Computed values

Compound, Case, Method, Remark, ⁷¹Ga quadrupole coupling constant (C_Q) [MHz]
Ga2O3 in the amorphous state, "Ga atom (bonded to 5 O at 1.87 to 1.98 Å) (the higher in coupling of 2 such), quenched sample no. 6, free of defects", r2SCAN with semicore states, such values missed their lab check; a learned potential made the glass, 20.9